Sb_1 on Fe(100) was studied in RPBE, where its distance to the nearest Fe atom (at its lowest site) equals 2.67 Å, its height above the clean surface's outermost atom (at its lowest site) equals 1.60 Å, its Bader charge (at its lowest site) equals -0.41 e and its magnitude of its Hirshfeld spin moment (at its lowest site) equals 0.01 μB.